Simulation summary

* amorphous In-Ga oxide (In:Ga = 2:1), O atom (neighbours Ga at 1.89 Å (which has 6 O), In at 2.23 Å (6 O), In at 2.26 Å (6 O), In at 2.28 Å (4 O); 3.51 Å from the defect) at an O vacancy (charge 0; the missing O was bonded to 2 In and 2 Ga; nearest metals In at 1.7 Å, Ga at 1.7 Å, In at 2.1 Å, Ga at 2.9 Å and Ga at 3.6 Å), 1 eV broadening, energy scale calibrated to ZnO's measured peak: LAK with a full core hole on r²SCAN geometries (remark: not checked against measurements; a learned potential made the glass; includes a lasting rearrangement of the glass) O K-edge absorption cross section at the 1st of 3 peaks 1.26 Mb, O K-edge absorption cross section at the 2nd of 3 peaks 0.67 Mb, peak absorption cross section σ_peak at the oxygen K edge (3rd peak out of 3) 0.80 Mb
* amorphous In-Ga mixed oxide with a molar In-to-Ga ratio of 1:5, O atom (neighbours Ga at 1.95 Å (which has 5 O), In at 2.08 Å (5 O), In at 2.09 Å (6 O), Ga at 2.27 Å (5 O)), no defects, quench #1, broadening = 1 eV, energy calibrated to expt. ZnO peak: LAK with a full core hole on r²SCAN geometries (remark: not checked against measurements; a learned potential made the glass) O K-edge absorption cross section at the 1st of 3 peaks 1.02 Mb, O K-edge absorption cross section at the 2nd of 3 peaks 0.82 Mb, peak absorption cross section σ_peak at the oxygen K edge (3rd peak out of 3) 0.62 Mb
* amorphous InGaZnO4 of low density (5.24 g/cm³), O atom (neighbours Ga at 1.84 Å (which has 4 O), Ga at 1.88 Å (3 O), In at 2.07 Å (5 O); 2.97 Å from the defect) at an O vacancy (charge 0; the missing O was bonded to 1 In, 1 Ga and 1 Zn; nearest metals Ga at 1.5 Å, Zn at 1.7 Å, In at 2.3 Å, Zn at 3.0 Å and Zn at 3.2 Å), 1 eV broadening, energy scale calibrated to ZnO's measured peak: r²SCAN with half a core hole (remark: not checked against measurements; a learned potential made the glass; the structure isn't a minimum in HSE06) O K-edge absorption cross section at the 1st of 3 peaks 0.95 Mb, O K-edge absorption cross section at the 2nd of 3 peaks 1.35 Mb, peak absorption cross section σ_peak at the oxygen K edge (3rd peak out of 3) 0.54 Mb
* amorphous Ga-Zn oxide (Ga:Zn = 1:5), O atom (neighbours Ga at 1.83 Å (which has 4 O), Zn at 1.92 Å (4 O), Zn at 2.01 Å (4 O)), defect-free, quenched sample 5, 1 eV broadening, energy scale calibrated to ZnO's measured peak: LAK with a full core hole on r²SCAN geometries (remark: not checked against measurements; a learned potential made the glass) O K-edge absorption cross section at the 1st of 2 peaks 1.17 Mb, O K-edge absorption cross section at the 2nd of 2 peaks 0.44 Mb